{"compound": "Ni3AgAl4", "space_group": "P4/mmm, No. 123", "system": "(110) facet, d_slab = 8.1 Å", "method": "DFT (LDA)", "remark": "doubtful", "DOS within ~0.2 eV of EF [states/eV per atom]": 0.503}
{"compound": "Sr3In4Al2", "space_group": "C2/m", "system": "(010) surface, 4.9 Å film", "method": "DFT-r2SCAN", "DOS within ~0.2 eV of EF [states/eV per atom]": 0.513}
{"compound": "MoIr8", "space_group": "I4/mmm, No. 139", "system": "(100) facet, d_slab = 12.2 Å", "method": "DFT-PBEsol", "DOS within ~0.2 eV of EF [states/eV per atom]": 1.065}
{"compound": "ordered CoGa0.5Al0.5", "space_group": "Fm-3m, No. 225", "system": "(110) facet, d_slab = 10.0 Å", "method": "DFT-r2SCAN", "DOS within ~0.2 eV of EF [states/eV per atom]": 0.550}
{"compound": "AgZn4", "space_group": "I4/mmm, No. 139", "system": "(101) facet, d_slab = 8.2 Å", "method": "DFT-HSE06", "DOS within ~0.2 eV of EF [states/eV per atom]": 0.293}
{"compound": "Ti2Ni3Cu3", "space_group": "R32, No. 155", "system": "(10-10) facet, d_slab = 5.9 Å", "method": "HISS", "DOS within ~0.2 eV of EF [states/eV per atom]": 0.461}
{"compound": "hafnium nitride", "system": "(11-20) thin film, ca. 8 Å thick, outermost hafnium exchanged for molybdenum", "method": "DFT-HSE06", "DOS within ~0.2 eV of EF [states/eV per atom]": 0.348}
{"compound": "FeIr2Pd", "space_group": "R3m", "method": "DFT-PBEsol", "DOS within ~0.2 eV of EF [states/eV per atom]": 1.117, "mean carrier speed at the Fermi energy [10⁵ m/s]": 3.381, "spin polarisation in the vicinity of the Fermi level [%]": 38.99, "maximum local spin moment [Bohr magnetons]": 1.873}
{"compound": "W4Ir5Zn", "space_group": "P4/mmm", "method": "DFT-HSE06", "DOS within ~0.2 eV of EF [states/eV per atom]": 0.333}
{"compound": "MnIr4", "space_group": "I4/m, No. 87", "system": "(110) facet, d_slab = 4.2 Å", "method": "HISS", "remark": "not the ground state", "DOS within ~0.2 eV of EF [states/eV per atom]": 0.453, "spin polarisation in the vicinity of the Fermi level [%]": 23.35, "maximum local spin moment [Bohr magnetons]": 4.162}
{"compound": "Ca2PdAl3", "space_group": "P63/mmc", "system": "(10-10) surface, 4.8 Å film", "method": "DFT-HSE06", "DOS within ~0.2 eV of EF [states/eV per atom]": 0.689}
{"compound": "Sc3Rh2PdGa3", "space_group": "P-62m, No. 189", "system": "(10-10) facet, d_slab = 18.6 Å", "method": "DFT-HSE06", "remark": "doubtful", "DOS within ~0.2 eV of EF [states/eV per atom]": 0.546}
{"compound": "Ti2WRu", "space_group": "P4/mmm, No. 123", "system": "(110) facet, d_slab = 6.5 Å", "method": "MS0", "DOS within ~0.2 eV of EF [states/eV per atom]": 1.431}
{"compound": "Au4GaSnSb2", "space_group": "I4/mmm", "system": "(100) surface, 5.6 Å film", "method": "DFT-r2SCAN", "remark": "doubtful", "DOS within ~0.2 eV of EF [states/eV per atom]": 0.520}
{"compound": "Sc5Rh6Ga", "space_group": "Immm, No. 71", "system": "(001) facet, d_slab = 6.7 Å", "method": "DFT-PBEsol", "DOS within ~0.2 eV of EF [states/eV per atom]": 0.593}
{"compound": "Pt5In", "system": "(010) thin film, ca. 12 Å thick, outermost platinum exchanged for copper", "method": "HISS", "DOS within ~0.2 eV of EF [states/eV per atom]": 0.334}